Formula	Space group	Functional	Remark	Magnetic moment per atom [μB/atom]
EuCuO2	R-3m	r²SCAN	the magnetic order is undecided	1.5
LiTa12O12	P4/mmm	r²SCAN	-	0.0